First-principles data

According to PW91, In4Cu3Co (P3m1) has an electronic density of states near the Fermi level (within about 0.2 eV) of 0.687 states/eV per atom, a spin polarization near the Fermi level of -42.71 % and a maximum local spin moment of 1.272 μ_B.